First-principles data

When CsPbSeF in R-3m is calculated with r2SCAN+rVV10, the E_hull is 90 meV per atom, the cohesive energy is 3.57 eV/atom, the mass density is 5.80 g/cm3 and the formation energy with SOC is -1.652 eV/atom.